PBEsol run on epsilon-ZrH2 [I4/mmm], -2.4% uniaxial strain along [100] finished: density of states within about 0.2 eV of the Fermi energy = 0.235 states/eV per atom, mean magnitude of the group velocity on the Fermi surface = 3.961 10⁵ m/s, direction-averaged Drude plasma frequency = 3.652 eV, direction-averaged ρλ = 18.30 10⁻¹⁶ Ω m², strain energy = 2.558 meV per atom, axial stress under uniaxial loading (tensile positive) = -3.318 GPa